Simulation summary

| compound | symmetry | system | theory | plasma energy of the free electrons [eV] |
|---|---|---|---|---|
| monoclinic Nb2V2C3 | No. 12 | - | r2SCAN, from the optical spectrum | 4.20 |
| tetragonal SrScPt | No. 129 | - | r2SCAN, from the optical spectrum | 2.88 |
| triclinic Sr5Bi3O12 | No. 2 | - | r2SCAN, from the optical spectrum | 1.20 |
| rhombohedral Bi3MgO6 | No. 148 | - | r2SCAN, from the optical spectrum | 0.85 |
| rhombohedral LaNi2Si | No. 166 | - | r2SCAN, from the optical spectrum | 4.97 |
| Ta5Mo4Fe | R-3m | wavelength: 633, thickness: 10 | r2SCAN, from the optical spectrum | 4.91 |
| rhombohedral Fe8Al3 | No. 166 | - | r2SCAN, from the optical spectrum | 5.85 |
| rhombohedral Bi2InTe4 | No. 166 | - | r2SCAN+rVV10, from the optical spectrum | 2.59 |
| hexagonal ZrCoSn | No. 189 | - | r2SCAN, from the optical spectrum | 1.77 |
| rhombohedral Fe8Ga | No. 148 | - | r2SCAN, from the optical spectrum | 5.59 |
| B1 terbium monotelluride | - | wavelength: 532, thickness: 10 | PBEsol, from the optical spectrum | 5.99 |
| delta-tungsten mononitride | - | - | r2SCAN, from the optical spectrum | 8.49 |
| monoclinic Ag2TeS2 | No. 12 | - | r2SCAN+rVV10, from the optical spectrum | 2.65 |
| cubic Ti4O3N | No. 221 | - | r2SCAN, from the optical spectrum | 6.51 |
| tetragonal Zr5AlSn2 | No. 140 | - | r2SCAN, from the optical spectrum | 2.40 |
| Fe3Ni2 | P4/mmm | - | r2SCAN+rVV10, from the optical spectrum | 6.74 |
| ScFeAl | Amm2 | - | r2SCAN, from the optical spectrum | 2.40 |
| monoclinic W2As3 | No. 12 | - | r2SCAN, from the optical spectrum | 2.42 |
| Hg8Bi | P-1 | - | r2SCAN+rVV10, from the optical spectrum | 6.10 |
| orthorhombic SmFeCo | No. 74 | - | r2SCAN, from the optical spectrum | 3.30 |
| monoclinic Ir4Si5 | No. 11 | wavelength: 633, thickness: 10 | r2SCAN, from the optical spectrum | 3.53 |
| rhombohedral Dy4SnTe3 | No. 166 | - | r2SCAN+rVV10, from the optical spectrum | 3.74 |
| tetragonal YNi2Ge2 | No. 139 | - | r2SCAN+rVV10, from the optical spectrum | 4.97 |
| filled β-manganese Mo3Co2N | - | - | r2SCAN, from the optical spectrum | 1.71 |
| Y2Fe3Al | R-3m | - | r2SCAN, from the optical spectrum | 2.00 |
| orthorhombic Sc3CoRu2 | No. 65 | - | r2SCAN, from the optical spectrum | 4.23 |
| orthorhombic Cs2RbAu7 | No. 65 | - | r2SCAN, from the optical spectrum | 3.20 |
| orthorhombic Fe3Al2B2 | No. 65 | - | r2SCAN, from the optical spectrum | 2.92 |
| La3Mg7Ir4 | C2/m | - | r2SCAN, from the optical spectrum | 2.95 |
| monoclinic Sc5S6 | No. 12 | wavelength: 633, thickness: 10 | PBEsol, from the optical spectrum | 4.42 |
| tetragonal Pt5HgP | No. 123 | - | r2SCAN, from the optical spectrum | 4.43 |
| tetragonal Cr8Re | No. 139 | - | r2SCAN, from the optical spectrum | 2.36 |